Q: What does r2SCAN ΔSCF on r2SCAN+rVV10 geometries give for a surface O atom (bonded to H and Al, and to Al of the adsorbate; donating 2 H bonds to O; 0.2 Å above the adsorbate-free surface's top heavy atom) beside the adsorbed product of the step O-H* + AlEt3 → O-AlEt2* + C2H6 on α-Al2O3 (0001) (hydroxylated, bridging OH: 15.3 nm⁻²) (coverage = 0.73/nm2) (remark: its lab check passed, but had no case like this; the product may have lower forms)?
A: The core-level O 1s binding energy (from the vacuum level of the adsorbate-free surface, calibrated to one measured line) is 536.19 eV, the core-level O 1s binding-energy shift (relative to the substrate's own line) is 1.95 eV, the initial-state part of the O 1s shift (relative to the substrate's own line) is 1.45 eV and the final-state (screening) part of the O 1s shift (relative to the substrate's own line) is 0.50 eV.

Task: estimate the r2SCAN ΔSCF on r2SCAN+rVV10 geometries result for a surface O atom (bonded to H and Si, and to Al of the adsorbate; 0.5 Å below the adsorbate-free surface's top heavy atom) beside the adsorbed product of the step O-H* + O-AlMeCl* → (O)2AlCl* + CH4 (earlier: AlMe2Cl monomer binds at O-H and loses Me as CH4) on amorphous SiO2 bearing 4.1 OH groups per square nanometer (coverage = 0.69/nm2) (remark: its lab check passed, but had no case like this; one small patch, and a learned potential made the glass; the surface is metastable, as it has a lower form; the product may have lower forms).
Answer: core-level O 1s binding energy (from the vacuum level of the adsorbate-free surface, calibrated to one measured line) 540.41 eV, core-level O 1s binding-energy shift (relative to the substrate's own line) 2.21 eV, initial-state part of the O 1s shift (relative to the substrate's own line) 1.82 eV and final-state (screening) part of the O 1s shift (relative to the substrate's own line) 0.39 eV

Task: estimate the r2SCAN ΔSCF on r2SCAN+rVV10 geometries result for a surface O atom (bonded to H and Zn, and to Sn of the adsorbate; donating an H bond to O; 0.5 Å above the adsorbate-free surface's top heavy atom) beside the adsorbed product of the step O-H* + Sn(NMe2)4 → O-Sn(NMe2)3* + HNMe2 on hydroxylated w-ZnO(0001) with a bridging OH coverage of 5.6 nm⁻² (coverage = 0.92/nm2) (remark: its lab check passed, but had no case like this; the slab has an unscreened polarization field; the slab's own field lowers the top's lines by roughly 0.2 eV against the substrate's; the product may have lower forms).
Answer: core-level O 1s binding energy (from the vacuum level of the adsorbate-free surface, calibrated to one measured line) 534.52 eV, core-level O 1s binding-energy shift (relative to the substrate's own line) 1.25 eV and initial-state part of the O 1s shift (relative to the substrate's own line) 0.41 eV

Task: estimate the PBEsol ΔSCF on r2SCAN+rVV10 geometries result for an O atom (in Cl4MoO; bonded to Mo) of reacted MoOCl4 (split into Cl3MoO (on O) and Cl (on Hf)) on amorphous HfO2 with 6.7 OH per nm² (coverage 0.84 per nm²) (remark: its lab check passed, but had no case like this; one small patch, and a learned potential made the glass; other products may be lower; less sure, as electrons probably drifted into a level that the hole pulls down).
Answer: core-level O 1s binding energy (from the vacuum level of the adsorbate-free surface, calibrated to one measured line) 536.12 eV and core-level O 1s binding-energy shift (relative to the substrate's own line) 1.61 eV

Q: What does r2SCAN ΔSCF on r2SCAN+rVV10 geometries give for a surface O atom (bonded to H and Si, and to Al of the adsorbate; 0.1 Å above the adsorbate-free surface's top heavy atom) beside reacted AlMe3 (split into C2H7AlO (with OH from the slab, on O) and CH3 (on Si)) on Si(100)-(2×1) with every dimer capped by one OH and one H, the OH groups aligned on one side of the row (coverage = 0.85/nm2) (remark: its lab check passed, but had no case like this; other products may be lower)?
A: The core-level O 1s binding energy (from the vacuum level of the adsorbate-free surface, calibrated to one measured line) is 538.04 eV.

Q: What does r2SCAN ΔSCF on r2SCAN+rVV10 geometries give for a surface O atom (bonded to 2 Zr; level with the surface's top heavy atom; one of 3 alike) of bare monoclinic-phase ZrO2 (-111) substrate (remark: its lab check passed, but had no case like this)?
A: The core-level O 1s binding energy (from the vacuum level, calibrated to one measured line) is 534.21 eV, the core-level O 1s binding-energy shift (relative to the substrate's own line) is -0.94 eV, the initial-state part of the O 1s shift (relative to the substrate's own line) is -1.01 eV and the final-state (screening) part of the O 1s shift (relative to the substrate's own line) is 0.07 eV.

Task: estimate the r2SCAN ΔSCF on r2SCAN+rVV10 geometries result for a surface O atom (bonded to Zn and Ga, and to C of the adsorbate; 0.5 Å below the adsorbate-free surface's top heavy atom) beside intact adsorbed CO2 on amorphous InGaZnO4 bearing 6.9 OH groups per square nanometer (coverage = 0.86/nm2) (remark: its lab check passed, but had no case like this; one small patch, and a learned potential made the glass; the surface is metastable, as it has a lower form; at best metastable, as a reacted form is lower; a bond of the surface opens).
Answer: core-level O 1s binding energy (from the vacuum level of the adsorbate-free surface, calibrated to one measured line) 536.78 eV, core-level O 1s binding-energy shift (relative to the substrate's own line) 2.24 eV, initial-state part of the O 1s shift (relative to the substrate's own line) 1.13 eV and final-state (screening) part of the O 1s shift (relative to the substrate's own line) 1.11 eV

Task: estimate the HSE06 ΔSCF on r2SCAN+rVV10 geometries result for a surface O atom (bonded to H and Al; accepting an H bond from O, donating an H bond to Cl; 0.1 Å below the adsorbate-free surface's top heavy atom) beside reacted HfCl4 (split into Cl3Hf (on O) and Cl (with no bond to the surface)) on AlN(0001) with its top Al layer fully capped by OH and H2O in a 3:1 ratio (coverage = 1.00/nm2) (remark: its lab check passed, but had no case like this; the slab has an unscreened polarization field; the surface is metastable, as it has a lower form; the slab's own field lowers the top's lines by roughly 0.55 eV against the substrate's; other products may be lower).
Answer: core-level O 1s binding energy (from the vacuum level of the adsorbate-free surface, calibrated to one measured line) 535.83 eV